Calculated properties

vdW-DF-cx predicts that monoclinic Hf3NbSe8 [C2/m, No. 12] has an atomic volume of 24 Å³/atom.
PBEsol gives NaCuCl2 [R-3m] an atomic volume of 18 Å³/atom.
MACE-MPA-0+D3(BJ) (machine-learned potential) predicts that tetragonal K2TaNbO6 [P4/mmm, No. 123] has an atomic volume of 13 Å³/atom.
PBE gives trigonal PbZn5S6 [P3m1, No. 156] an atomic volume of 22 Å³/atom.
PBEsol predicts that rhombohedral Li2TaNbO6 [R3, No. 146] (-2.25% uniaxial strain along [0001]) has an atomic volume of 10 Å³/atom.
PBEsol gives monoclinic In2GaAlO6 [Cm, No. 8] an atomic volume of 12 Å³/atom.
rev-vdW-DF2 predicts that trigonal Mo3ReS6Se2 [P3m1, No. 156] (+4.5% biaxial strain in the (0001) plane) has an atomic volume of 20 Å³/atom.
PBEsol predicts that orthorhombic ScPb2TaO6 [Amm2, No. 38] (+0.5% uniaxial strain along [001]) has an atomic volume of 14 Å³/atom.
PBEsol gives TaW2MoN4 [P3m1] (-1.2% biaxial strain in the (0001) plane) an atomic volume of 12 Å³/atom.
PBEsol predicts that trigonal MgCdNF [P3m1, No. 156] has an atomic volume of 15 Å³/atom.
PBE predicts that orthorhombic ZrSnO4 [Cmmm, No. 65] (-3% biaxial strain in the (010) plane) has an atomic volume of 12 Å³/atom.
PBE+D3 predicts that tetragonal Bi2Sr2MgCu2O8 [I4/mmm, No. 139] (at 3 GPa) has an atomic volume of 14 Å³/atom.